Measurements on Mo3Ge (Pm-3n) find a density of 9.7 g/cm³ (cubic) and a = 4.93 Å (cubic). DFT-PBEsol gives A15 Mo₃Ge a ρ_calc of 10.12 g/cm3, an average distance from each atom to its closest neighbor of 2.527 Å, a lattice parameter along the a axis of 4.910 Å and a ⟨d⟩ from the Ge site to its 12 NNs of 2.745 Å. DFT-PBEsol gives Ti₂InB in P6₃/mmc, #194 a bulk resistivity at room temperature of 21.8 uOhm cm. Experimentally, LaTl3 (Pm-3m) has a band gap of 0 eV (AuCu3 type, a metal, no gap). DFT (LDA) predicts that L12 LaTl3 in Pm-3m has a calculated VBM–CBM gap of 0.00 eV. DFT-r2SCAN predicts that Nb₂VN₃ in P-6m2, #187 has a heat of formation of -1.28 eV/atom. DFT (LDA) gives perovskite potassium magnesium trifluoride in Pm-3m, #221 (+2.4% (001) biaxial strain) a calculated VBM–CBM gap of 6.66 eV. DFT-PBEsol predicts that TaMoC₂ in P-3m1, #164 has a ρ_calc of 11.47 g/cm3, an average distance from each atom to its closest neighbor of 2.217 Å, a lattice parameter along the a axis of 2.978 Å, a unit-cell parameter c of 5.672 Å and a ⟨d⟩ from the Mo site to its 6 NNs of 2.205 Å. AM05+SOC predicts that rutile SnO2 in P42/mnm (-3% biaxial strain in the (001) plane) has a strain energy of 21.69 meV atom⁻¹ and a half-trace of the in-plane stress tensor (compression negative) of -9.461 GPa. Measurements on AlN (P63mc) find an electron mobility of 426 cm²/(V s), a hole mobility of 14 cm²/(V s) (wurtzite, 300 K, intrinsic) and a hole mobility of 14 cm²/(V s) (wurtzite, highest value). PBEsol on HSE06 bands + SOC predicts that aluminum nitride (AlN) has a 300 K electron mobility averaged over x, y and z of 800.9 cm2/V·s, an electron mobility perpendicular to the c axis at 300 K of 924.9 cm2/V·s, a μ_e along c at 300 K of 552.9 cm2/V·s, an isotropically averaged hole mobility (T = 300 K) of 68.51 cm2/V·s, a basal-plane hole mobility at 300 K of 26.13 cm2/V·s and a hole mobility parallel to c at T = 300 K of 153.3 cm2/V·s. DFT-r2SCAN gives NiSn₂ in P-3m1, #164 a volume per atom of 20.3 Å³ per atom. vdW-DF-cx predicts that gamma-TiAl in P4/mmm (at 20 GPa) has a volume per atom of 14.0 Å³ per atom. DFT-r2SCAN gives CaPt₅ in P6/mmm, #191 a volume per atom of 18.1 Å³ per atom. DFT-PBEsol gives HfSiC₂ in P3m1, #156 (remark: without LO-TO splitting) a highest optical phonon frequency at Γ of 783 cm-1. TASK predicts that Ga2AlN3 in I-4m2 has an electron effective mass m* of 0.24 mₑ. DFT-PBEsol predicts that Hf₂VN₃ in I4/mmm, #139 has a heat of formation of -1.69 eV/atom. In experiments on Pt (Fm-3m), the plasma energy is 5.1 eV. DFT (LDA) predicts that platinum (Pt) has a DOS near E_F (about ±0.2 eV) of 1.750 states/eV per atom, a Fermi velocity averaged over the Fermi surface of 4.466 10⁵ m/s, an isotropically averaged Drude plasma energy of 9.121 eV and a mean ρ_0 × λ over crystal directions of 3.344 10⁻¹⁶ Ω m². DFT (LDA) gives magnesium metagermanate ilmenite (12 GPa) an electron effective mass m* of 0.38 mₑ. DFT-PBEsol predicts that L12 Pd₃Sn has an incompressibility of 179 GPa. DFT-PBEsol gives BaCu₂Se₂ in I4/mmm, #139 an incompressibility of 65 GPa. DFT-PBEsol predicts that zinc-blende GaAs in F-43m (-3% biaxial strain in the (111) plane) (remark: doubtful) has an out-of-plane strain ε_⊥ for the (111) orientation of 1.434 %. DFT-PBEsol predicts that shandite Ni₃Sn₂S₂ (2.5 GPa) has a dilatation ΔV/V of -2.658 %. DFT-PBEsol gives hafnium disilicide (HfSi₂) in Cmcm, #63 (in the TiSi₂ lattice) an average distance from each atom to its closest neighbor of 2.480 Å and a ⟨d⟩ from the Hf site to its 10 NNs of 2.642 Å. WC predicts that Al3N2As in P3m1 has a DOS near E_F (about ±0.2 eV) of 0.188 states/eV per atom. DFT (LDA) gives zinc silicon nitride (ZnSiN₂) in P3m1, #156 (3 GPa) an electron effective mass m* of 0.27 mₑ. DFT (LDA) gives InGaNAs in R3m, #160 a volume per atom of 18.4 Å³ per atom. DFT-PBE predicts that rock salt titanium monocarbide in Fm-3m, #225 (+2.4% (001) biaxial strain) has a basal-plane ρλ of 23.88 10⁻¹⁶ Ω m², a ρλ figure of merit for c-axis transport of 25.01 10⁻¹⁶ Ω m², a strain energy of 19.26 meV atom⁻¹ and a half-trace of the in-plane stress tensor (compression negative) of 12.00 GPa. DFT-PBEsol gives AgCd in Pm-3m (at 1.5 GPa) (remark: without LO-TO splitting) a highest optical phonon frequency at Γ of 144 cm-1. When Y (P63/mmc) is measured, the density is 4.5 g/cm³ (α, 300 K) and a = 3.65, c = 5.741 Å (hcp, 298 K). DFT-PBEsol gives hexagonal close-packed yttrium a ρ_calc of 4.721 g/cm3, an average distance from each atom to its closest neighbor of 3.482 Å, a lattice parameter along the a axis of 3.593 Å, a unit-cell parameter c of 5.593 Å and a ⟨d⟩ from the Y site to its 12 NNs of 3.538 Å. PET-MAD-S 1.6 (machine-learned potential) gives Zr₂TiN in P6₃/mmc, #194 a volume per atom of 17.0 Å³ per atom. DFT-PBEsol gives CdHgSeTe in P3m1, #156 an incompressibility of 45 GPa. DFT-r2SCAN gives SnAs in I4mm a volume per atom of 24.9 Å³ per atom. DFT-PBE gives Li₂PdO₂ in Immm, #71 (-1.5% uniaxial strain parallel to [010]) a calculated VBM–CBM gap of 1.03 eV. DFT-r2SCAN predicts that TiRuAgAl in I-4m2, #119 has a DOS near E_F (about ±0.2 eV) of 0.612 states/eV per atom, a Fermi velocity averaged over the Fermi surface of 3.710 10⁵ m/s, an isotropically averaged Drude plasma energy of 4.460 eV, a bare in-plane plasma frequency ω_p,ab of 4.732 eV, a Drude plasma energy ħω_p along the c axis of 3.861 eV and a mean ρ_0 × λ over crystal directions of 11.52 10⁻¹⁶ Ω m².